r²SCAN predicts that CoFePdNi (P2/m) has a density of states within about 0.4 eV of the Fermi level of 0.653 states/eV per atom, a spin polarisation near the Fermi level of -61.66 % and a largest spin moment on one atom of 3.188 μB.
GGA-PBEsol gives N substituting for C in ScB2C (Pmma) (1 in 8) a density of states within about 0.4 eV of the Fermi level of 0.247 states/eV per atom.
r²SCAN predicts that the Va_V^0 defect in VCo7 (Fm-3m) (32-atom cell) (remark: doubtful) has a density of states within about 0.4 eV of the Fermi level of 0.783 states/eV per atom, a spin polarisation near the Fermi level of -65.16 %, a net spin moment of the cell of 42.91 μB and a largest spin moment on one atom of 2.049 μB.
GGA-PBEsol gives TiPdNi4 (F-43m) a density of states within about 0.4 eV of the Fermi level of 1.127 states/eV per atom.
HSE gives the Rh_Pd^0 defect in RhPdCu6 (P4/mmm) (32-atom cell) a density of states within about 0.4 eV of the Fermi level of 0.404 states/eV per atom.
r2SCAN+D3(BJ) gives the As_Se defect (site 3 of 4) in Hf3TiSe4Te4 (P3m1) (1 in 12) a density of states within about 0.4 eV of the Fermi level of 0.267 states/eV per atom.
HSE gives a neutral N interstitial in Pt5CuP (P4/mmm) (28-atom cell) a density of states within about 0.4 eV of the Fermi level of 0.407 states/eV per atom.
GGA-PBEsol gives the Sb_As defect in La2AsSe (Pmmn) (1 in 8) a density of states within about 0.4 eV of the Fermi level of 0.402 states/eV per atom.